Computed values

Within MS-B86bl, B on the Si site in ZnCu₂SiSe₂Te₂ (space group C2, No. 5) (1-in-4 replacement) (remark: doubtful: it includes the strain energy of another functional's geometry) is found to have a substitution energy E_sub of 1.0 eV. Within r²SCAN, Nb on the Ag site in silver aluminium sulfide (space group P3m1, No. 156) (1-in-9 replacement) is found to have a substitution energy E_sub of 1.7 eV. Mn substituting for Co (site 3 of 3) in IrCo7Si8 (space group R3) (1 in 14) was studied in r2SCAN+rVV10 (remark: doubtful: it includes the strain energy of another functional's geometry), where its substitution energy E_sub equals 0.7 eV. Mn substituting for Sb (site 1 of 3) in SbTe (space group P-3m1) (1 in 18) was studied in SevenNet-l3i5+D3(BJ) (machine-learned potential), where its substitution energy E_sub equals 0.0 eV. Within SOGGA11, Mg on the Mo site in wolframite-type zinc molybdate (1-in-4 replacement) (remark: doubtful: it includes the strain energy of another functional's geometry) is found to have a substitution energy E_sub of 7.7 eV. Bi on the W site (site 1 of 2) in MoW₂NbS₈ (space group P1, No. 1) (1-in-6 replacement) was studied in HSE06+D3(BJ) (remark: doubtful: it includes the strain energy of another functional's geometry), where its substitution energy E_sub equals 5.2 eV. Pt on the Ag site in stannite-type silver zinc tin sulfide (1-in-8 replacement) was studied in N12 (remark: doubtful: it includes the strain energy of another functional's geometry), where its substitution energy E_sub equals 1.4 eV. As on the P site (site 2 of 4) in SrP₃ (space group C2/m, No. 12) (1-in-24 replacement) was studied in r2SCAN+SOC, where its substitution energy E_sub equals 0.2 eV. Ge on the Ag site in chalcopyrite silver thiogallate (space group I4̄2d, No. 122) (1-in-8 replacement) was studied in GGA-PBEsol, where its substitution energy E_sub equals 2.0 eV. Cl substituting for Se (site 2 of 3) in ZrPt2S3Se3 (space group P3m1) (1 in 12) was studied in PET-OMat-S+D3(BJ) (machine-learned potential), where its substitution energy E_sub equals 0.3 eV. Al substituting for Si in La2Fe2GeSi (space group P4mm) (1 in 4) was studied in PET-MAD-S 1.6 (machine-learned potential), where its substitution energy E_sub equals 1.1 eV. Bi on the Sn site in SnFeAg₂S₄ (space group Fmm2, No. 42) (1-in-4 replacement) was studied in HSE (remark: doubtful: it includes the strain energy of another functional's geometry), where its substitution energy E_sub equals 1.7 eV. Within r2SCAN+SOC, Ag on the Cu site (10-fold site) in Al₅Cu₃Ir₂ (space group C2/m, No. 12) (1-in-12 replacement) (remark: doubtful: it includes the strain energy of another functional's geometry) is found to have a substitution energy E_sub of 0.7 eV. Mg on the Ti site (12-fold site) in Ga₂CuTi₆ (space group P6̄2m, No. 189) (1-in-18 replacement) was studied in HSE (remark: doubtful: it includes the strain energy of another functional's geometry), where its substitution energy E_sub equals 0.3 eV. Te on the Se site in ordered CdS₀.₅Se₀.₅ (space group P4̄m2, No. 115) (1-in-8 replacement) was studied in r²SCAN, where its substitution energy E_sub equals 0.6 eV. Mg on the Zn site in GaZn₂CuY₄ (space group R3̄m, No. 166) (1-in-8 replacement) was studied in r²SCAN, where its substitution energy E_sub equals 0.7 eV. Li on the Mg site (site 2 of 3) in Mg₅Sb (space group Cmmm, No. 65) (1-in-30 replacement) was studied in r2SCAN+rVV10 (remark: doubtful: it includes the strain energy of another functional's geometry), where its substitution energy E_sub equals -0.3 eV. Within GGA-PBEsol, Si on the Ti site in C15 Cr₂Ti (1-in-8 replacement) is found to have a substitution energy E_sub of 0.0 eV. Mn on the Ni site in NiV₃ (space group Pm3̄n, No. 223) (1-in-8 replacement) was studied in SevenNet-0 (machine-learned potential), where its substitution energy E_sub equals -0.2 eV. Within HSE, Pb on the Al site in AlPdMgBa (space group R3m, No. 160) (1-in-8 replacement) (remark: doubtful: it includes the strain energy of another functional's geometry) is found to have a substitution energy E_sub of -0.1 eV. Ge on the Fe site in L12-ordered PtFe₃ (1-in-24 replacement) was studied in HSE (remark: doubtful: the cells may differ in a second way, such as a distortion that only some of them made, so their differences needn't come from the stated change), where its substitution energy E_sub equals -1.7 eV. S substituting for C (next to 2 Ge and 2 Si) in Ge3Si7C2 (space group Cm) (1 in 6) was studied in LDA (remark: doubtful: it includes the strain energy of another functional's geometry), where its substitution energy E_sub equals -0.8 eV. Zn substituting for Al (next to 4 N) in Al3N2As (space group P63mc) (1 in 24) was studied in HSE, where its substitution energy E_sub equals 0.6 eV. Within r²SCAN, Te on the Ag site in orthorhombic AgCNS (1-in-8 replacement) is found to have a substitution energy E_sub of 1.6 eV.